Computed values

compound & symmetry & case & method & result \\
\hline
Ir$_{2}$PtNiSi$_{4}$ & Pm, #6 & uniaxial [001] strain of +1.5% & PBE & largest Pt–ligand distance in the first coordination shell 2.998 angstrom; mean transverse strain ε$_{trans}$ -0.500 % \\
pyrite-type CdS$_{2}$ & Pa-3, #205 & - & PBEsol & ΔE$_{f}$ -0.4 eV/atom \\
YGa$_{5}$N$_{6}$ & P-3m1, #164 & - & GW (G0W0@PBE) & computed direct band gap 1.532 eV \\
BaNi$_{2}$GaSi & I4mm, #107 & - & PBE & length of lattice vector a 4.212 angstrom; c 11.45 angstrom; ρ$_{calc}$ 5.765 g cm⁻³; average nearest-neighbour interatomic distance 2.538 angstrom \\